[DD-r2SCANH with spin-orbit coupling] CsInCl3 (space group Fm-3m): excess of the least direct gap over the band gap by DD-r2SCANH = 0.62 eV
[DD-r2SCANH with spin-orbit coupling] NbON (space group Pca2_1): excess of the least direct gap over the band gap by DD-r2SCANH = 0.00 eV
[DD-r2SCANH with spin-orbit coupling] CsNbMoO6 (space group Ima2): excess of the least direct gap over the band gap by DD-r2SCANH = 0.14 eV
[DD-r2SCANH with spin-orbit coupling] TiTaN3 (space group R3c): excess of the least direct gap over the band gap by DD-r2SCANH = 0.06 eV
[DD-r2SCANH with spin-orbit coupling] Li2BaSiS4 (space group I-42m): excess of the least direct gap over the band gap by DD-r2SCANH = 0.00 eV
[DD-r2SCANH with spin-orbit coupling] Mg3TeO6 (space group R-3): excess of the least direct gap over the band gap by DD-r2SCANH = 0.22 eV
[DD-r2SCANH with spin-orbit coupling] Rb3(NO2)I2 (space group C2): excess of the least direct gap over the band gap by DD-r2SCANH = 0.03 eV
[DD-r2SCANH with spin-orbit coupling] KNaPdTe2 (space group Cmc2_1): excess of the least direct gap over the band gap by DD-r2SCANH = 0.46 eV
[DD-r2SCANH] LiClF2 (space group I-42d): excess of the least direct gap over the band gap by DD-r2SCANH = 0.17 eV
[DD-r2SCANH with spin-orbit coupling] TlTaF6 (space group R-3): excess of the least direct gap over the band gap by DD-r2SCANH = 0.00 eV
[DD-r2SCANH] K4S3Cl2 (space group Cmc21): excess of the least direct gap over the band gap by DD-r2SCANH = 0.05 eV
[DD-r2SCANH with spin-orbit coupling] TlBa2Nb3O10 (space group P4/mmm): excess of the least direct gap over the band gap by DD-r2SCANH = 0.36 eV